Simulation summary

Task: estimate the DD-PBE0 on HSE06 geometries result for interstitial O next to interstitial O in alpha-Al2O3 (R-3c) (charge -1, spin 1/2, about C1 symmetry, nucleus: Al with 6 O at 1.84 to 2.04 Å, 1.85 Å from the atom with the most spin) (remark: this charge is never the stable one; the isotropic part lacks core polarization).
Answer: a_iso(²⁷Al) -30.9 MHz and axial hyperfine coupling constant b of ²⁷Al with A∥ = a + 2b -0.86 MHz